| Formula | Symmetry | Method | Atomic volume [Å3/atom] |
|---|---|---|---|
| AlLuTe3 | Cmc2_1 | HSE06+D3 | 31.4 |